First-principles data

r2SCAN+rVV10 run on Pca2_1 HfO2 (111) slab in vacuum (5 cation layers), polar axis c, with 1 NH3 taken up on each face per 45 Å² cell (remark: not checked against measurements) finished: polar displacement at the film center normalized to the bulk value (along the bulk polar direction) = 76 %, in-plane cation–anion polar displacement magnitude δ∥ at the film center = 0.219 angstrom, relative cation–anion displacement at the centre of the film (positive for cations shifted towards the positive surface) = 0.069 angstrom
r2SCAN + T-matrix and Boltzmann transport run on bixbyite In2O3 (space group Ia-3, No. 206), nitrogen-for-oxygen substitution (NO), neutral, 1 unpaired electron, 1e20 defects/cm³, 300 K, relaxation-time approximation (remark: this method missed its lab check; leaves out scattering by the defect's spin or reorientation) finished: frequency at which the cumulative κL reaches 50% of its total = 1.5 THz, MFP below which phonons contribute 50% of the lattice thermal conductivity = 120 nm
r2SCAN+rVV10 run on H2O adsorbed on α-cristobalite SiO2(101) with 2.4 OSiMe3 and 2.4 OH per nm², coverage 0.61 per nm², intact (remark: one of several forms of this termination) finished: shortest hydrogen bond donated by surface O-H groups, H···O distance = 1.66 angstrom, largest O-H bond length change upon adsorption = 0.013 angstrom
scalar-relativistic ωB97M-V run on single gas-phase pair of neutral Be and Re atoms, lowest electronic state found, classical scattering by the repulsive part of the potential, by centre-of-mass energy (remark: not checked against measurements) finished: transport cross section at 100 eV = 2.36 Å², transport cross section at 300 eV = 1.33 Å², transport cross section at 1000 eV = 0.626 Å², transport cross section at 3000 eV = 0.277 Å²
r2SCAN+rVV10 run on bilayer of α-In2Se3-type In2S3 (fourfold side up) on α-In2Se3-type In2S3 (fourfold side down) with its upper layer shifted 5/12 of the cell's long diagonal from AbBcA AbCcA stacking, sites lettered from the bottom, anions in capitals, AbBcA BcAaB is at 1/3 (remark: not checked against measurements) finished: energy relative to AbBcA BcAaB stacking = 10.58 meV per unit cell, interlayer distance between facing atomic planes = 3.025 angstrom
a collision-limit estimate on PBE0-D3(BJ) run on gas-phase reaction Si(NHtBu)(OMe)3 → Si(OMe)3 + NHtBu (remark: not checked against measurements) finished: upper limit of log10 k∞ (k∞ in s⁻¹) at 200 °C = -27.8, upper limit of log10 k∞ (k∞ in s⁻¹) at 300 °C = -19.3, upper limit of log10 k∞ (k∞ in s⁻¹) at 400 °C = -13.4
RPBE run on interfacial Cu in the Mo(110)/Ta-TaN(0001) coincidence interface (Ta-terminated TaN, WC structure type), one solute atom per 1.05 nm², matched at 15:14 surface cells, rotated by 0.4°, TaN strained by 1.4% and -0.7% (remark: the same calculation in r2SCAN missed its lab check; an idealized interface, with no sites tried inside the TaN) finished: change in ideal work of separation per segregant atom, Rice-Wang thermodynamic model, segregant on the TaN fracture surface (negative if embrittling) = -0.97 eV
rev-vdW-DF2//r2SCAN+rVV10 run on Mo (110), bare, reaction [C4H10O3P]* + Mo(cht)(CO)3 → [C4H10O3P]Mo(cht)(CO)2* + CO (Mo(cht)(CO)3 = tricarbonyl(cycloheptatriene)molybdenum) at a full inhibitor layer of butylphosphonic acid (bound by BuPO3H2 → PC4H10O3* + ½ H2; 5.9 per nm²), less one molecule per cell,, 1.54 nm² cell (remark: not checked against measurements; a structure isn't fully relaxed; from a constrained structure, not a true saddle; the reference layer relaxed to a lower form) finished: energy of the transition state with respect to the separated reactants = 4.63 eV, barrier height measured from the adsorbed state = 5.14 eV
r2SCAN run on LiNbO3 (space group R3c), (01-12) surface, LiNbO3-type structure, 18.7 Å slab, relaxed in the 1×1 cell, cut between atomic planes 0.98 Å apart, with Li outermost on one side and O on the other (remark: may depend on the slab's thickness; may be a surface state) finished: ionisation energy (IE) on the lithium-terminated side = 5.68 eV, ionisation energy (IE) on the oxygen-terminated side = 6.52 eV
rev-vdW-DF2//r2SCAN+rVV10 run on otherwise hydrogen-terminated Si(001) 2x1 surface with non-rebonded SB-type steps, reaction GaCl3(g) → GaCl2* + Cl* (dissociative adsorption) at two neighbouring atoms of a step's edge (bare Si and bare Si), 4.73 nm² cell (remark: r2SCAN+rVV10 missed its lab check on barriers; a barrierless path may exist; a higher saddle may lie on the way; a spin crossing wasn't calculated; the saddle covers only a later part of the step) finished: activation barrier relative to the start of the reaction pathway = 0.00 eV, ETS − E(separated reactants) = -2.48 eV, activation energy for the back reaction = 0.43 eV, overall activation energy, largest rise from any state to a later one = 0.00 eV
ωB97M-V/C-PCM//B3LYP-D4 run on aqueous reaction HF + H16GeSi9 (SMILES [SiH2]1[SiH]2[SiH2][SiH]3[SiH2][SiH]1[SiH2][SiH]([SiH2]2)[GeH2]3) → H17FGeSi9 (SMILES [F][GeH2][SiH]1[SiH2][SiH]2[SiH2][SiH2][SiH2][SiH]([SiH2]2)[SiH2]1), undissociated molecules at 1 mol/L in pure water, no explicit solvent (remark: checked against only a few measurements) finished: ΔrG(25 °C) = 18.0 kJ mol⁻¹
LAK + Landauer transport run on Cl at the Σ5 (210)[001] symmetric tilt grain boundary of Ir (fcc), substituting for Ir, 6.05 solute atoms per nm² (remark: the same calculation in r2SCAN missed its lab check on pure metals' clean boundaries) finished: solute-induced increase in specific grain boundary resistance = 0.359 fΩ m², resistance-area product = 0.846 fΩ m², average electron reflection coefficient = 63.1 %, Landauer conductance per unit area = 0.7458 ×10¹⁵ S/m²